We ran DFT (r2SCAN) on Si substituting for Mo at the coincidence interface of tetragonal MoSi2(110) with N-terminated wurtzite AlN(000-1) (one antisite atom per 0.71 nm², matched at 4:9 surface cells, rotated by 0.1°, AlN strained by -2.8% and -3.1%) (remark: not checked against measurements; an idealized interface, with no sites tried inside the AlN; the conductor would break within itself first; the fracture surfaces are metastable) and found that its free-surface segregation energy from a substitutional site in bulk MoSi2 (negative if bound) (antisite atom on the MoSi2 fracture surface) is -7.00 eV. We ran DFT (r2SCAN) on Cl on the Mo site at the coincidence interface between tetragonal MoSi₂(110) and Ta-terminated TaN(0001) in the WC structure (one solute atom per 0.71 nm², matched at 4:9 surface cells, rotated by 0.1°, TaN strained by 2.8% and 2.5%) (remark: not checked against measurements; an idealized interface, with no sites tried inside the TaN; the host has moments that may be an artifact; the conductor would break within itself first) and found that its free-surface segregation energy from a substitutional site in bulk MoSi2 (negative if bound) (solute on the TaN fracture surface) is -8.83 eV.